Calculated properties

bare, unpassivated (100) TiN, surface Ti atom (bonded to 5 N, and to Cl of the adsorbate; 0.1 Å below the adsorbate-free surface's top heavy atom; one of 3 alike) beside reacted SiCl4 (split into Cl3Si (on Ti) and Cl (on Ti)), coverage 0.86 per nm² | RPBE ΔSCF on r2SCAN+rVV10 geometries (remark: its lab check passed, but had no case like this; its calibration, in a metal, may not carry over; other products may be lower) | binding energy of the Ti 2p3/2 photoemission line (zero at the Fermi level, calibrated using one measured line) 454.95 eV